DFT results

V3Cu (space group Cmmm, No. 65)
functional: MS2
calculated band gap Eg: 0.00 eV

BaFeRuO6 (space group P312)
functional: r2SCAN
magnetization M: 0.67 μB/atom

ordered Ba0.5Sr0.5ZrO3 (space group Imm2, No. 44)
functional: LDA
formation energy from the elements: -3.71 eV per atom

LuCu2 (space group Fd-3m, No. 227)
functional: PBEsol
formation energy from the elements: -0.20 eV per atom